Calculated properties

formula; case; method; remark; free-energy increase ΔG at 25 °C between the two states identified by ωB97M-V as setting the barrier [kJ/mol]
aqueous cleavage of the Si-Ge bond of Si(OH)2-Ge on an edge of a ten-atom cage cut from silicon and capped with H, as on a (100) face, with Si elsewhere (a cluster model of SiGe) by water; 3 additional explicit water molecules, pure water, associative mechanism; B3LYP-D4/C-PCM; "this method missed its lab check; ωB97M-V's barriers for Ge and SiGe are far above those from measured etch rates"; 63.4
cleavage of the Si–O bond by aqueous HF2⁻ in the Si(OH)2F-OSi(OH)3 cluster model of SiO2; 1 M etchant, 6 more waters treated explicitly, associative channel; B3LYP-D4/C-PCM; this method missed its lab check; 56.1
the aqueous cleavage of the Sn-O bond of SnF3-OSi(OH)3 (a cluster model of a silicate of Sn) by H2O2 (keeping its O-O bond); 3 further explicit waters, etchant at 1 mol/L, a path on which the metal first binds the new group; B3LYP-D4/C-PCM; "this method missed its lab check; the metal has fewer neighbors than in many solids, so may react far more easily than its film; the metal may hold too few waters; ωB97M-V's barriers on metals are below measured ones; forms with a further bridge, which can be much lower, were left out"; 71.8
oxidative attack of H2O2 on the Ge–Si bond of the Ge(SiH3)(OH)F–SiH3 cluster model of SiGe in water; explicit solvation by 3 extra waters, 1 molar etchant, oxidation in more than one elementary step; B3LYP-D4/C-PCM; "this method missed its lab check; rough, as its top isn't a saddle; ωB97M-V's barriers for Ge and SiGe are far above those from measured etch rates"; 69.4